DFT results

compound, case, theory, remark, "log10 of the equilibrium fractional coverage by the intact molecule, ignoring reactions (250 °C)"
amorphous SiO2 with 4.1 OH per nm², "Mo(CO)6 adsorbed on a full inhibitor layer of benzotriazole (bound by benzotriazole + OH* → C6H4N3* + H2O; 2.1 per nm²), less one molecule per cell,, 1.45 nm² cell, gas at 10 Pa", transition-state theory on rev-vdW-DF2//r2SCAN+rVV10, not checked against measurements; one patch of a glass that a learned potential made; the reference layer relaxed to a lower form; the slab has a lower form; with estimated vibrations, -8.6